{"compound": "Li2Fe3O5", "space_group": "P1", "method": "r2SCAN+U", "net spin moment [Bohr magnetons per atom]": 1.00}